Q: What does r2SCAN meta-GGA give for a Ta atom occupying a Ca lattice site (TaCa) (18-fold site) in Zn7Pt4Ca3 (space group P-1) (1-in-6 replacement)?
A: The average distance from the dopant site to its 18 nearest neighbors is 3.250 angstrom and the relative variation of the volume per atom is -1.822 %.